DFT results

Q: What does r²SCAN give for wurtzite AlN with Lu on 8.33% of the cation sites ((0001) film at +1% biaxial strain, one quasi-random Al44Lu4N48 cell, single domain) (remark: not checked against measurements)?
A: The elastic stiffness constant C11 is 351 GPa, the elastic stiffness constant C12 is 127 GPa, the elastic stiffness constant C13 is 112 GPa, the elastic stiffness constant C33 is 306 GPa and the elastic stiffness constant C44 is 117 GPa.

Q: What does r²SCAN give for GaN (wurtzite), Gd content 8.33% of cation sites ((0001) film at 0% biaxial strain, one quasi-random Ga44Gd4N48 cell, single domain) (remark: not checked against measurements)?
A: The elastic stiffness constant C11 is 316 GPa, the elastic stiffness constant C12 is 131 GPa, the elastic stiffness constant C13 is 105 GPa, the elastic stiffness constant C33 is 332 GPa and the elastic stiffness constant C44 is 86 GPa.

Q: What does r²SCAN+rVV10 give for wurtzite AlN with Ca on 16.7% of the cation sites and Ti on 16.7% of the cation sites ((0001) film at +2% biaxial strain, one quasi-random Al32Ca8Ti8N48 cell, single domain) (remark: not checked against measurements)?
A: The elastic stiffness constant C11 is 269 GPa, the elastic stiffness constant C12 is 118 GPa, the elastic stiffness constant C13 is 109 GPa, the elastic stiffness constant C33 is 205 GPa and the elastic stiffness constant C44 is 95 GPa.

Q: What does PBEsol give for polar orthorhombic (Pca21) Hf0.5Zr0.5O2 ((001) film at -1% biaxial strain, one quasi-random Hf16Zr16O64 cell, single domain, axis 1 the long one and 3 along the polarization as counted from fluorite) (remark: not checked against measurements)?
A: The elastic stiffness constant C11 is 419 GPa, the elastic stiffness constant C22 is 394 GPa, the elastic stiffness constant C33 is 393 GPa, the elastic stiffness constant C23 is 139 GPa, the elastic stiffness constant C13 is 131 GPa and the elastic stiffness constant C12 is 176 GPa.

Task: estimate the r²SCAN+rVV10 result for GaN (wurtzite), Fe content 8.33% of cation sites (stress-free, one quasi-random Ga44Fe4N48 cell, single domain) (remark: not checked against measurements).
Answer: elastic stiffness constant C11 352 GPa, elastic stiffness constant C12 138 GPa, elastic stiffness constant C13 104 GPa, elastic stiffness constant C33 388 GPa and elastic stiffness constant C44 92 GPa

Q: What does HSE06 give for wurtzite AlN with Sr on 12.5% of the cation sites and Sn on 12.5% of the cation sites (stress-free, one quasi-random Al36Sr6Sn6N48 cell, single domain) (remark: not checked against measurements)?
A: The elastic stiffness constant C11 is 292 GPa, the elastic stiffness constant C12 is 121 GPa, the elastic stiffness constant C13 is 99 GPa, the elastic stiffness constant C33 is 289 GPa and the elastic stiffness constant C44 is 84 GPa.

Task: estimate the LDA result for La,Si-codoped polar orthorhombic (Pca2_1) ZrO2 with La on 12.5% and Si on 6.25% of the cation sites and compensating vacancies on 3.12% of the O sites (stress-free, one quasi-random Zr26La4Si2O62 cell, single domain, axis 1 the long one and 3 along the polarization as counted from fluorite) (remark: not checked against measurements; the polar phase is strongly distorted).
Answer: elastic stiffness constant C11 290 GPa, elastic stiffness constant C22 322 GPa, elastic stiffness constant C33 312 GPa, elastic stiffness constant C23 125 GPa, elastic stiffness constant C13 110 GPa and elastic stiffness constant C12 127 GPa

Q: What does r²SCAN give for Ti-doped polar orthorhombic Hf0.5Zr0.5O2 (Pca2₁) with Ti on 6.25% of cation sites ((001) film at +2% biaxial strain, one quasi-random Hf15Zr15Ti2O64 cell, single domain, axis 1 the long one and 3 along the polarization as counted from fluorite) (remark: not checked against measurements)?
A: The elastic stiffness constant C11 is 153 GPa, the elastic stiffness constant C22 is 357 GPa, the elastic stiffness constant C33 is 350 GPa, the elastic stiffness constant C23 is 106 GPa, the elastic stiffness constant C13 is 36 GPa and the elastic stiffness constant C12 is 40 GPa.

Task: estimate the HSE06 result for wurtzite GaN with Be on 16.7% of the cation sites and Si on 16.7% of the cation sites (stress-free, one quasi-random Ga32Be8Si8N48 cell, single domain) (remark: not checked against measurements).
Answer: elastic stiffness constant C11 367 GPa, elastic stiffness constant C12 120 GPa, elastic stiffness constant C13 95 GPa, elastic stiffness constant C33 408 GPa and elastic stiffness constant C44 110 GPa

Q: What does LDA give for polar orthorhombic (Pca21) ZrO2 with Y on 6.25% of the cation sites, Ce on 3.12% of the cation sites and compensating vacancies on 1.56% of the O sites (stress-free, one quasi-random Zr29Y2CeO63 cell, single domain, axis 1 the long one and 3 along the polarization as counted from fluorite) (remark: not checked against measurements)?
A: The elastic stiffness constant C11 is 374 GPa, the elastic stiffness constant C22 is 383 GPa, the elastic stiffness constant C33 is 375 GPa, the elastic stiffness constant C23 is 134 GPa, the elastic stiffness constant C13 is 133 GPa and the elastic stiffness constant C12 is 161 GPa.

Q: What does LDA give for (Zn, Si)-codoped w-AlN with Zn on 16.7% and Si on 16.7% of cation sites ((0001) film at -2% biaxial strain, one quasi-random Al32Zn8Si8N48 cell, single domain) (remark: not checked against measurements)?
A: The elastic stiffness constant C11 is 414 GPa, the elastic stiffness constant C12 is 171 GPa, the elastic stiffness constant C13 is 118 GPa, the elastic stiffness constant C33 is 437 GPa and the elastic stiffness constant C44 is 98 GPa.

Q: What does HSE06 give for wz-AlN:Sc (33.3 at.% of cations) with Sc in unbroken [0001] columns (stress-free, Al32Sc16N48 cell, single domain)?
A: The elastic stiffness constant C11 is 317 GPa, the elastic stiffness constant C12 is 149 GPa, the elastic stiffness constant C13 is 132 GPa, the elastic stiffness constant C33 is 225 GPa and the elastic stiffness constant C44 is 105 GPa.